DFT results

At the RPBE level, a single Ru adatom at a B step (with a triangular microfacet) of Ru(0001), with Co in every third edge site (remark: the same calculation in r2SCAN+rVV10 missed its lab check on metal adatoms; functionals disagree on its spin; the added element's arrangement is assumed) shows an adsorption energy at the step's foot, from the free atom (negative if bound) of -5.158 eV.

According to DFT (PBEsol), a single Al adatom at a B step (with a triangular microfacet) of Al(111) (remark: the same calculation in r2SCAN+rVV10 missed its lab check on metal adatoms) has an adsorption energy at the step's foot, from the free atom (negative if bound) of -3.538 eV.